Calculated properties

Q: What does HSE03 give for hafnium molybdenum boride (HfMoB2) (Amm2, No. 38)?
A: The D(E) averaged from about 0.2 eV below to about 0.2 eV above E_F is 0.104 states/eV per atom.